Q: What does PBE give for tetragonal zirconia (+1% uniaxial strain along [110])?
A: The E$_{strained}$ − E$_{unstrained}$ is 1.322 meV atom⁻¹ and the longitudinal stress in uniaxial tension (+) or compression (−) is 3.871 GPa.

Task: estimate the PBE+D3(BJ) result for cubic strontium fluoride (-3.6% biaxial strain in the (001) plane, other dimensions held).
Answer: E$_{strained}$ − E$_{unstrained}$ 23.32 meV atom⁻¹ and direction-averaged in-plane stress σ$_{ip}$ (positive for tension) -6.824 GPa

Task: estimate the PET-MAD-S 1.6 (machine-learned potential) result for WC-type tantalum nitride (+1.5% uniaxial strain along [0001]).
Answer: E$_{strained}$ − E$_{unstrained}$ 5.010 meV atom⁻¹ and longitudinal stress in uniaxial tension (+) or compression (−) 9.751 GPa

Q: What does SevenNet-0 (machine-learned potential) give for fluorite-type AuIn$_2$ (+1% uniaxial strain along [001])?
A: The E$_{strained}$ − E$_{unstrained}$ is 0.207 meV atom⁻¹ and the longitudinal stress in uniaxial tension (+) or compression (−) is 0.266 GPa.

Q: What does PBE give for zinc-blende cadmium telluride in F$\bar{4}$3m (+1.5% biaxial strain in the (001) plane)?
A: The E$_{strained}$ − E$_{unstrained}$ is 1.899 meV atom⁻¹ and the direction-averaged in-plane stress σ$_{ip}$ (positive for tension) is 0.548 GPa.

Task: estimate the PBEsol result for cubic KF (potassium fluoride) in Fm$\bar{3}$m (+3% biaxial strain in the (001) plane).
Answer: E$_{strained}$ − E$_{unstrained}$ 6.202 meV atom⁻¹ and direction-averaged in-plane stress σ$_{ip}$ (positive for tension) 1.922 GPa

Q: What does MACE-MPA-0+D3(BJ) (machine-learned potential) give for GaBP2 in P3m1 (+3% biaxial strain in the (0001) plane, other dimensions held)?
A: The E$_{strained}$ − E$_{unstrained}$ is 16.18 meV atom⁻¹ and the direction-averaged in-plane stress σ$_{ip}$ (positive for tension) is 5.359 GPa.

Task: estimate the PBEsol result for zinc-blende ZnO (+2.25% biaxial strain in the (001) plane, other dimensions held).
Answer: E$_{strained}$ − E$_{unstrained}$ 8.927 meV atom⁻¹

Task: estimate the PBE+D3(BJ) result for orthorhombic GaAlPSb in Pmm2 (-1.2% uniaxial strain along [010]).
Answer: E$_{strained}$ − E$_{unstrained}$ 1.172 meV atom⁻¹ and longitudinal stress in uniaxial tension (+) or compression (−) -1.292 GPa

Task: estimate the Stillinger-Weber (force field) result for zinc-blende cadmium sulfide in F$\bar{4}$3m (+4.5% biaxial strain in the (001) plane, other dimensions held).
Answer: E$_{strained}$ − E$_{unstrained}$ 42.44 meV atom⁻¹ and direction-averaged in-plane stress σ$_{ip}$ (positive for tension) 5.613 GPa

Task: estimate the PBEsol result for hexagonal LaAuGe in P6$_3$mc (+1.6% uniaxial strain along [0001], other dimensions held).
Answer: E$_{strained}$ − E$_{unstrained}$ 1.775 meV atom⁻¹ and longitudinal stress in uniaxial tension (+) or compression (−) 1.425 GPa

Task: estimate the Vashishta (force field) result for zinc-blende indium phosphide (+1.5% biaxial strain in the (001) plane, other dimensions held).
Answer: E$_{strained}$ − E$_{unstrained}$ 5.406 meV atom⁻¹ and direction-averaged in-plane stress σ$_{ip}$ (positive for tension) 2.200 GPa

Task: estimate the Stillinger-Weber (force field) result for α-gallium nitride (-2.25% biaxial strain in the (0001) plane).
Answer: E$_{strained}$ − E$_{unstrained}$ 15.25 meV atom⁻¹ and direction-averaged in-plane stress σ$_{ip}$ (positive for tension) -9.728 GPa

Q: What does PBEsol give for spinel magnesium orthogermanate (+0.75% biaxial strain in the (001) plane)?
A: The E$_{strained}$ − E$_{unstrained}$ is 0.895 meV atom⁻¹ and the direction-averaged in-plane stress σ$_{ip}$ (positive for tension) is 2.171 GPa.

Q: What does PBEsol give for ferroelectric sodium nitrite (-0.5% biaxial strain in the (010) plane)?
A: The E$_{strained}$ − E$_{unstrained}$ is 0.257 meV atom⁻¹ and the direction-averaged in-plane stress σ$_{ip}$ (positive for tension) is -0.261 GPa.

Task: estimate the PET-OMat-S (machine-learned potential) result for α-lithium oxide (+2.4% biaxial strain in the (111) plane).
Answer: E$_{strained}$ − E$_{unstrained}$ 5.126 meV atom⁻¹ and direction-averaged in-plane stress σ$_{ip}$ (positive for tension) 3.967 GPa